Simulation summary

Q: What does BLYP give for w-indium mononitride?
A: The enthalpy of formation is 0.19 eV/atom.
When it is measured, the formation enthalpy is -4.1 kcal/mol, or -0.0889 eV/atom (298.15 K).